DFT (r2SCAN) run on orthorhombic Mg₂Pd₂In in Fdd2 finished: average atomic basin volume of magnesium from Bader analysis = 6.3 Å^3, average atomic basin volume of palladium from Bader analysis = 26.1 Å^3, average atomic basin volume of indium from Bader analysis = 24.8 Å^3
r2SCAN+rVV10 run on hcp Ar in P63/mmc finished: average atomic basin volume of argon from Bader analysis = 33.8 Å^3